## InGa<sub>4</sub>N<sub>5</sub> in I-4m2, #119
r2SCAN+SOC results
remark: doubtful
m<sub>h</sub>* (harmonic average over directions): 0.341 m₀

## SbInS<sub>3</sub> in R3c, #161
r2SCAN meta-GGA results
m<sub>h</sub>* (harmonic average over directions): 0.766 m₀
elastic constant C<sub>11</sub>: 56.02 GPa
elastic constant C<sub>12</sub>: 37.83 GPa
elastic constant C<sub>13</sub>: 12.44 GPa
elastic constant C<sub>33</sub>: 41.69 GPa